DFT results

GGA-PBEsol predicts that cesium strontium bromide(001) surface in Pnma (t_film = 8.1 Å) has a mean distance to the nearest neighbour of 3.055 Å, a distance between the film's outermost nuclei of 6.904 Å and a shortest distance between two atoms of 2.890 Å. GGA-PBEsol predicts that B replacing Si (site 2 of 4) in CSi₇ in P4̄m2 (1 of 28 replaced) has a density of states within about 0.4 eV of the Fermi level of 0.123 states/eV per atom. GGA-PBEsol gives S replacing Se in defect chalcopyrite mercury gallium selenide in I4̄ (1 of 20 replaced) a substitution energy of -0.14 eV. DFT-LDA gives a neutral monovacancy in alpha-titanium in P6₃/mmc (36-atom simulation cell) a density of states within about 0.4 eV of the Fermi level of 1.375 states/eV per atom. PET-OMat-S (machine-learned potential) predicts that the (010) surface of Ga3AlAs4 in Cm (4.1 Å film) has a surface energy of 0.45 J/m2. PET-OMat-S (machine-learned potential) predicts that In4AlN5 in C2/m has a shear modulus (Hill average) of 94.91 GPa, a Young's modulus (Hill average) of 239.3 GPa, a Poisson's ratio (Hill average) of 0.261, a longitudinal speed of sound in a polycrystal of 6.217 km/s, a transverse speed of sound in a polycrystal of 3.537 km/s and an elastic Debye temperature of 508.8 K. HSE06@PBE predicts that vacancy-ordered double perovskite cesium platinum iodide(111) surface (t_film = 19.5 Å) has an electron affinity of 4.57 eV. r2SCAN+D3(BJ) predicts that the (010) surface of LiTi2O4 in Imm2 (8.0 Å film) has a work function of 3.00 eV. GGA-PBE predicts that TiNbO₄ in Cmmm has a density of states within about 0.2 eV of the Fermi level of 0.609 states/eV per atom. DFT-LDA predicts that zinc tin antimonide(110) surface in I4̄2d (t_film = 8.8 Å) has an electron affinity of 4.65 eV. optB88-vdW predicts that a two-dimensional crystal of hafnium nitride chloride in Pmmn (layer number N = 1) has a hole mass (harmonic mean over directions) of 0.416 m_e. optB88-vdW gives MnBi₂Te₄ in R3̄m (remark: doubtful: it includes the strain energy of another functional's geometry) a formation energy of -0.15 eV/atom.